Calculated properties

- GaN:Bi (P63mc, [Bi] = 2.7×10²¹ cm⁻³, 6.25% of N sites), periodic array of neutral dopants, at the undoped r2SCAN lattice, no spin-orbit coupling: LAK on r2SCAN geometries (remark: not checked against measurements; the doped cell is a semimetal) theoretical band centre of the second-lowest impurity band in the band gap above the VBM 1.44 eV, theoretical onset of the second-lowest impurity band in the band gap above the VBM 1.10 eV, theoretical E_top of the second-lowest in-gap impurity band − E_VBM 2.79 eV, fraction of states filled in the second-lowest impurity band in the band gap 100 %, percentage of the second-lowest gap impurity band residing on the Bi atom 35 %, localization on the atoms neighbouring Bi of the second-lowest in-gap impurity band 22 %
- β-Ga₂O₃ (C2/m) with 5.56% I occupancy of the O sublattice (N_I = 3.2×10²¹ cm⁻³), periodic array of neutral dopants, site beside 3 Ga (1 of them tetrahedral), at the undoped r2SCAN lattice, no spin-orbit coupling: TASK on r2SCAN geometries (remark: not checked against measurements; the valence band edge is ill-defined) theoretical band centre of the second-lowest impurity band in the band gap above the VBM 0.62 eV, theoretical onset of the second-lowest impurity band in the band gap above the VBM 0.42 eV, theoretical E_top of the second-lowest in-gap impurity band − E_VBM 0.94 eV, fraction of states filled in the second-lowest impurity band in the band gap 100 %, percentage of the second-lowest gap impurity band residing on the I atom 38 %, localization on the atoms neighbouring I of the second-lowest in-gap impurity band 5 %